Simulation summary

Q: What does DFT-r2SCAN give for substitutional Cl on the Al site at the Σ3 (111)[1-10] symmetric tilt grain boundary of CsCl-type NiAl (one segregated atom for every 0.57 nm² of boundary) (remark: not checked against measurements)?
A: The segregation energy from a substitutional site in bulk NiAl (negative if bound) (most stable site) is -1.01 eV.